La4O4TeS2 (Amm2) by r2SCAN -> D_calc 5.71 g/cm^3, energy above the lowest-energy combination of other phases 74 meV atom⁻¹, cohesive energy 6.28 eV/atom
MgMnSnO4 (Imma) by r²SCAN+U -> D_calc 5.18 g/cm^3
BiAuSe (Pca21) by r²SCAN+D4 -> D_calc 9.85 g/cm^3, energy above the lowest-energy combination of other phases 103 meV atom⁻¹
stannite-type CuZn2GaS4 by r²SCAN+rVV10 -> D_calc 4.32 g/cm^3, energy above the lowest-energy combination of other phases 3 meV atom⁻¹, cohesive energy 3.69 eV/atom
Ba2InNbO6 (Fm-3m) by r2SCAN -> D_calc 6.70 g/cm^3, energy above the lowest-energy combination of other phases -61 meV atom⁻¹, cohesive energy 5.88 eV/atom
Bi6IrO12 (R-3) by PBEsol -> D_calc 9.71 g/cm^3, energy above the lowest-energy combination of other phases 9 meV atom⁻¹
Ra3Ga3N5 (C2/c) by r2SCAN -> D_calc 7.82 g/cm^3, energy above the lowest-energy combination of other phases 1 meV atom⁻¹, cohesive energy 3.93 eV/atom
Mg3TcN4 (P-1) by r2SCAN -> D_calc 4.67 g/cm^3, cohesive energy 4.49 eV/atom, DOS at the Fermi level 0.124 per eV per atom